Computed values

r²SCAN+SOC predicts that Rh$_{2}$Re (No. 63) has a density of states within about 0.2 eV of the Fermi level of 0.615 states/eV per atom.